| Compound | Symmetry | System | Method | Fermi-level DOS per atom [states/(eV atom)] |
|---|---|---|---|---|
| Mo3Si | Pm-3n | free-standing 1.16 nm thick (100) film, 9 atomic layers, both faces Mo/Si-terminated | PBEsol on rescaled r²SCAN geometries | 0.591 |